Calculated properties

- Pd$_{2}$SrGeP (I4mm): optB88-vdW D(E) averaged from about 0.2 eV below to about 0.2 eV above E$_{F}$ 0.471 states/eV per atom
- BiLu$_{2}$AsO$_{8}$ (C2): HSE calculated electronic band gap 3.11 eV
- InIrZrMg (F-43m): MACE-MPA-0+D3(BJ) (machine-learned potential) mean atomic volume 17.6 Å3/atom
- NaLi3Te2 (P-4m2): LDA elastic stiffness constant C$_{33}$ 47.23 GPa, elastic stiffness constant C$_{44}$ 14.78 GPa, Hill-averaged Poisson ratio 0.271, longitudinal wave velocity of the polycrystalline aggregate 3.709 km s⁻¹, speed of sound (shear waves, polycrystal) 2.080 km s⁻¹, Debye temperature derived from elastic moduli 239.7 K
- Al$_{2}$CTe (P-4m2): GGA-PBEsol mean atomic volume 18.6 Å3/atom
- ordered Zn$_{0.5}$Hg$_{0.5}$Se (Cm): Stillinger-Weber (force field) lowest zone-center optical phonon frequency (negative if imaginary) 51.21 cm^-1
- Ba$_{2}$SiGeO$_{6}$ (P2$_{1}$): LDA (remark: doubtful: it includes the strain energy of another functional's geometry) mixing energy relative to BaSiO$_{3}$ and BaGeO$_{3}$ in the P212121 structure 4.140 meV/atom
- AuGeBi (P3m1): TPSS D(E) averaged from about 0.4 eV below to about 0.4 eV above E$_{F}$ 0.461 states/eV per atom
- Mn$_{3}$B$_{4}$ (Immm): HSE calculated electronic band gap 0.00 eV; vs experiment: band gap 0 eV (metallic, no gap)
- RuNiZnGa (F-43m): HSE enthalpy of formation -0.34 eV per atom
- BiAuKRb (Ama2): r2SCAN+D3(BJ)-ATM lowest zone-center optical phonon frequency (negative if imaginary) 26.74 cm^-1, mean high-frequency relative permittivity 7.670, mean long-wavelength refractive index 2.769
- NiCdC$_{2}$O$_{6}$ (R-3), +2% (0001) biaxial strain, out-of-plane dimension fixed: LDA calculated electronic band gap 1.23 eV
- AlGaNSb (Pmn2$_{1}$): GGA-PBEsol lowest zone-center optical phonon frequency (negative if imaginary) 37.05 cm^-1
- Zn$_{2}$PdCa$_{2}$ (Immm): PET-OMat-S (machine-learned potential) compression modulus 49 GPa
- CrGe2 (Fmmm): PET-OMat-S (machine-learned potential) maximum zone-centre phonon frequency ω$_{max}$ of the modelled cell 262.2 cm^-1
- ordered NbSe$_{0.75}$S$_{0.25}$ (P-6m2), at p = 10 GPa: revTPSS (remark: doubtful: the average over energy may be far from the value at the Fermi level itself, and can even change the other way) D(E) averaged from about 0.2 eV below to about 0.2 eV above E$_{F}$ 0.501 states/eV per atom
- CoTaSi (Cmcm): GGA-PBEsol enthalpy of formation -0.71 eV per atom
- titanium orthosilicate (TiSiO$_{4}$) (I4$_{1}$md): HSE electron effective mass 2.04 m0
- calcium orthovanadate (Ca$_{3}$V$_{2}$O$_{8}$) (C2/m): r2SCAN+D3(BJ)-ATM (remark: without LO-TO splitting) top zone-centre optical mode 936 cm^-1
- ThLiNSe (R-3m), [11-20], [1-100] shear strain component = +4.5%: HSE calculated electronic band gap 2.73 eV
- CoB (P63/mmc), on the lattice of IrB: AM05 total magnetic moment per atom 0.00 Bohr magnetons per atom
- Bi$_{2}$Ca$_{2}$Sr$_{2}$S (I4/mmm), uniaxially strained by -4.5% along [001], zero transverse strain: HSE lowest zone-center optical phonon frequency (negative if imaginary) 40.63 cm^-1
- Cu$_{2}$RuNb (P4/mmm): HSE calculated electronic band gap 0.00 eV
- ZnCa$_{2}$SSe$_{2}$ (Cmc2$_{1}$): r²SCAN mean atomic volume 27.6 Å3/atom